Within WC, the (010) surface of InGa<sub>2</sub>As<sub>2</sub>Sb (Cm, No. 8) (8.4-Å-thick slab) is found to have a CBM depth below vacuum of 3.78 eV.

The (010) surface of Ta<sub>3</sub>W<sub>2</sub>Mo<sub>3</sub> (Immm, No. 71) (6.7-Å-thick slab) was studied in r2SCAN+SOC, where its DOS within ~0.2 eV of E<sub>F</sub> equals 0.842 states/eV per atom.

Within SG4, Ta<sub>8</sub>VN<sub>9</sub> (R3m, No. 160) (near configuration) is found to have a DOS within ~0.4 eV of E<sub>F</sub> of 0.081 states/eV per atom.

Cl substituting for O (site 3 of 3) in CuInO3 (R3m) (1 in 21) was studied in r²SCAN, where its DOS within ~0.4 eV of E<sub>F</sub> equals 0.402 states/eV per atom.

Au<sub>2</sub>SiSb<sub>5</sub>Se<sub>6</sub> (P1, No. 1) (pair arrangement: intermediate) was studied in BEEF-vdW (remark: doubtful: it includes the strain energy of another functional's geometry), where its defect–defect interaction energy (negative if attractive) equals 0.039 eV.

The (11-20) surface of Zr<sub>4</sub>CSb<sub>2</sub>As (P-3m1, No. 164) (5.4-Å-thick slab) was studied in PBEsol, where its work function φ equals 3.97 eV.

Within r²SCAN, the (001) surface of YNiAu (P2<sub>1</sub>/c, No. 14) (10.3-Å-thick slab) is found to have a calculated energy gap of 0.00 eV.

Within HISS, the (110) surface of MgY<sub>2</sub>F<sub>8</sub> (C2/m, No. 12) (11.0-Å-thick slab) (remark: doubtful: it includes the strain energy of another functional's geometry) is found to have a surface energy γ of 1.10 J/m2.

The (100) surface of LaAu2In2 (I4/mmm) (8.7 Å film) was studied in vdW-DF2, where its DOS within ~0.2 eV of E<sub>F</sub> equals 0.603 states/eV per atom.

The (100) surface of Hf<sub>4</sub>Ru<sub>3</sub>Ir (I4/mmm, No. 139) (11.4-Å-thick slab) was studied in r2SCAN+rVV10, where its work function φ equals 4.53 eV.

Ta2Nb2SeS11 (Pm) was studied in rev-vdW-DF2, where its formation energy from the elements equals -0.97 eV per atom.

A Tl-on-Ge substitution in GeSb<sub>2</sub>Te<sub>4</sub> (R3m, No. 160) (1-in-4 replacement) was studied in rVV10, where its calculated HOMO-LUMO energy gap ΔE<sub>HL</sub> equals 0.000 eV.

The (100) surface of YBO<sub>2</sub>Se (Cmc2<sub>1</sub>, No. 36) (8.4-Å-thick slab) was studied in vdW-DF, where its CBM depth below vacuum equals 2.50 eV.

Within r²SCAN, a neutral In-on-Au antisite in Pd2Au3AgIn3 (P-62m) (27-atom cell, from the pure elements) (remark: doubtful) is found to have a defect formation enthalpy ΔH<sub>f</sub> of -0.10 eV.

Within HSE12s, the (100) surface of Ir<sub>2</sub>CoZn (I-4m2, No. 119) (5.5-Å-thick slab) is found to have a DOS within ~0.2 eV of E<sub>F</sub> of 0.309 states/eV per atom, a near-E<sub>F</sub> spin polarization of -29.13 % and a maximum spin magnetic moment on a single atom of 2.643 μ_B.

Within MS-PBEl, MnZnCr<sub>3</sub>AlSe<sub>8</sub> (R3m, No. 160) (remark: doubtful: it includes the strain energy of another functional's geometry) is found to have a formation energy from the elements of -0.73 eV per atom.

Within MS-B86bl, an As-on-S substitution in a sheet of ordered GaSe<sub>0.5</sub>S<sub>0.5</sub> (1-in-8 replacement) is found to have a calculated maximum gap around the Fermi energy of 1.462 eV and a calculated HOMO-LUMO energy gap ΔE<sub>HL</sub> of 0.454 eV.

Within mBEEF, the (110) surface of NbNiSn (F-43m) (6.3 Å film) is found to have a work function φ of 4.62 eV.

Within PBEsol, the (100) surface of WMo2Ge4Si2 (Fmm2) (9.2 Å film) is found to have a calculated energy gap of 0.00 eV.

Within PBEsol, a (110)-oriented slab of FeSi (ca. 14 Å thick, outermost iron exchanged for ruthenium) is found to have an average nearest-neighbor distance of 2.349 Å, a vertical distance between the top and bottom atoms of 12.04 Å and a shortest interatomic distance between a substituted site and the remainder of the film of 2.376 Å.

Within PET-OMat-S (machine-learned potential), a Sb-on-As substitution (site 1 of 2) in B<sub>5</sub>N<sub>3</sub>As<sub>2</sub> (Cm, No. 8) (1-in-6 replacement) is found to have a ΔE<sub>sub</sub> of 2.77 eV.

The (11-20) surface of SrMgPd<sub>4</sub>Sn<sub>2</sub> (R-3m, No. 166) (11.3-Å-thick slab) was studied in r²SCAN, where its surface energy γ equals 0.96 J/m2.

stannite Cu<sub>2</sub>FeSnS<sub>4</sub> was studied in HSE06 (remark: not the ground state), where its magnetic moment per atom equals 0.50 μB/atom.

CrCo<sub>5</sub>Ga<sub>4</sub> (P4/mmm, No. 123) was studied in r²SCAN (remark: doubtful: it includes the strain energy of another functional's geometry), where its formation energy from the elements equals -0.13 eV per atom.